Computed values

formula; case; theory; migration energy E_m of H_i along the easiest route [eV]
cubic perovskite MnO3Sr; ion: H, by: interstitial, directions: 1; r²SCAN+U (on a learned potential's structures, which DFT didn't relax again where its forces were small, with any size correction from that potential's own relaxations); 0.24